Simulation summary

Compound & Space group & Functional & Energy of formation [eV per atom] \\
\hline
TbCu2Ga3 intermetallic & P6/mmm & r²SCAN & -0.4 \\
LiBiGe3Te5 & R3m & r2SCAN+rVV10 & -0.2 \\